crystal	space group	method	result
Ta₂VMo₂	R3̄m, no. 166	HISS	single-crystal elastic constant C33 281.8 GPa; single-crystal elastic constant C44 99.54 GPa; Voigt-Reuss-Hill Poisson ratio ν_VRH 0.367; longitudinal sound speed in the polycrystalline material 5.112 km s⁻¹; aggregate shear-wave velocity VS 2.346 km s⁻¹; elastic Debye temperature θD 313.5 K
Mg2LaAs2	P-3m1	hybrid DFT (HSE06)	single-crystal elastic constant C33 108.0 GPa; single-crystal elastic constant C44 51.64 GPa; Voigt-Reuss-Hill Poisson ratio ν_VRH 0.245; longitudinal sound speed in the polycrystalline material 5.079 km s⁻¹; aggregate shear-wave velocity VS 2.953 km s⁻¹; elastic Debye temperature θD 338.1 K
SrZn2GaSi	I4mm	HSE12s	single-crystal elastic constant C33 136.0 GPa; single-crystal elastic constant C44 61.34 GPa; Voigt-Reuss-Hill Poisson ratio ν_VRH 0.167; longitudinal sound speed in the polycrystalline material 4.994 km s⁻¹; aggregate shear-wave velocity VS 3.158 km s⁻¹; elastic Debye temperature θD 380.8 K
MgLuPt₂Al₂	P3̄m1, no. 164	DFT (PBEsol)	single-crystal elastic constant C33 130.3 GPa; single-crystal elastic constant C44 41.33 GPa; direction-averaged ωp 5.993 eV; free-carrier plasma energy in the ab plane 6.111 eV; Drude plasma energy ħω_p along the c axis 5.748 eV; orientation-averaged ρλ product 10.51 10⁻¹⁶ Ω m²
TiMoCu	P4/nmm	DFT (PBEsol)	single-crystal elastic constant C33 309.7 GPa; single-crystal elastic constant C44 77.84 GPa; direction-averaged ωp 4.636 eV; free-carrier plasma energy in the ab plane 4.966 eV; Drude plasma energy ħω_p along the c axis 3.895 eV; orientation-averaged ρλ product 11.16 10⁻¹⁶ Ω m²
MoWO₅	I4mm, no. 107	hybrid DFT (HSE06)	single-crystal elastic constant C33 154.7 GPa; single-crystal elastic constant C44 16.91 GPa; Voigt-Reuss-Hill Poisson ratio ν_VRH 0.350
RhIr4Al5	P4/mmm	DFT (PBEsol)	single-crystal elastic constant C33 362.5 GPa; single-crystal elastic constant C44 134.8 GPa; Voigt-Reuss-Hill Poisson ratio ν_VRH 0.287; longitudinal sound speed in the polycrystalline material 5.631 km s⁻¹; aggregate shear-wave velocity VS 3.077 km s⁻¹; elastic Debye temperature θD 431.1 K
Mo₄Al₃	I4/mmm, no. 139	DFT (PBEsol)	single-crystal elastic constant C33 266.7 GPa; single-crystal elastic constant C44 104.6 GPa; Voigt-Reuss-Hill Poisson ratio ν_VRH 0.283; longitudinal sound speed in the polycrystalline material 6.614 km s⁻¹; aggregate shear-wave velocity VS 3.641 km s⁻¹; elastic Debye temperature θD 488.9 K
Ag₃Pt₄Zn	I4/mmm, no. 139	DFT (PBEsol)	single-crystal elastic constant C33 230.2 GPa; single-crystal elastic constant C44 72.20 GPa; Voigt-Reuss-Hill Poisson ratio ν_VRH 0.374; longitudinal sound speed in the polycrystalline material 4.090 km s⁻¹; aggregate shear-wave velocity VS 1.835 km s⁻¹; elastic Debye temperature θD 248.1 K
CaPtAgGe₂	I4̄m2, no. 119	hybrid DFT (HSE06)	single-crystal elastic constant C33 144.8 GPa; single-crystal elastic constant C44 34.25 GPa; Voigt-Reuss-Hill Poisson ratio ν_VRH 0.352; longitudinal sound speed in the polycrystalline material 4.009 km s⁻¹; aggregate shear-wave velocity VS 1.914 km s⁻¹; elastic Debye temperature θD 237.8 K
Hf₂CSi	P6₃/mmc, no. 194	DFT (PBEsol)	single-crystal elastic constant C33 310.1 GPa; single-crystal elastic constant C44 136.6 GPa; Voigt-Reuss-Hill Poisson ratio ν_VRH 0.232; longitudinal sound speed in the polycrystalline material 5.459 km s⁻¹; aggregate shear-wave velocity VS 3.226 km s⁻¹; elastic Debye temperature θD 430.1 K
BaMgAu₂Ga	I4̄m2, no. 119	DFT (PBEsol)	single-crystal elastic constant C33 78.52 GPa; single-crystal elastic constant C44 25.68 GPa; direction-averaged ωp 4.728 eV; free-carrier plasma energy in the ab plane 5.162 eV; Drude plasma energy ħω_p along the c axis 3.712 eV; orientation-averaged ρλ product 14.73 10⁻¹⁶ Ω m²
YVS₄	I4₁/amd, no. 141	DFT (PBEsol)	single-crystal elastic constant C33 132.5 GPa; single-crystal elastic constant C44 21.80 GPa; Voigt-Reuss-Hill Poisson ratio ν_VRH 0.351; longitudinal sound speed in the polycrystalline material 5.244 km s⁻¹; aggregate shear-wave velocity VS 2.513 km s⁻¹; elastic Debye temperature θD 294.8 K
In₂Al₄N₃As₃	P3m1, no. 156	DFT (PBEsol)	single-crystal elastic constant C33 186.9 GPa; single-crystal elastic constant C44 30.47 GPa; Voigt-Reuss-Hill Poisson ratio ν_VRH 0.328; longitudinal sound speed in the polycrystalline material 5.551 km s⁻¹; aggregate shear-wave velocity VS 2.809 km s⁻¹; elastic Debye temperature θD 359.0 K
TiTaNbC3	P-3m1	hybrid DFT (HSE06)	single-crystal elastic constant C33 590.4 GPa; single-crystal elastic constant C44 252.2 GPa; Voigt-Reuss-Hill Poisson ratio ν_VRH 0.202; longitudinal sound speed in the polycrystalline material 8.261 km s⁻¹; aggregate shear-wave velocity VS 5.048 km s⁻¹; elastic Debye temperature θD 753.4 K
CaZr₂Pt₃	P4/mmm, no. 123	DFT (PBEsol)	single-crystal elastic constant C33 176.7 GPa; single-crystal elastic constant C44 30.42 GPa; direction-averaged ωp 4.699 eV; free-carrier plasma energy in the ab plane 5.266 eV; Drude plasma energy ħω_p along the c axis 3.283 eV; orientation-averaged ρλ product 11.41 10⁻¹⁶ Ω m²